First-principles data

second intermediate in the aqueous cleavage of the Zn-O bond of Zn(OH)(H2O)2-OIn(OH)2(H2O) (a cluster model of an oxide of In, Ga, Zn or Sn, such as IGZO or ITO) by H2O2 (keeping its O-O bond), 3 further explicit waters, etchant at 1 mol/L, a path on which the metal first binds the new group; at this point: with the bond whole and a new group other than water on the metal by B3LYP-D4/C-PCM => Zn-O distance (bond to the leaving group) 1.981 Å
transition state of the gas-phase ligand exchange Ir(hfac)(CO)2 + Zn(C2H5)2 → Ir(C2H5)(CO)2 + Zn(C2H5)(hfac), singlet path; hfac: hexafluoroacetylacetonate by ωB97X-D3(BJ) => Zn-O distance (forming bond) 2.93 Å, Zn-O Mayer bond order (forming bond) 0.00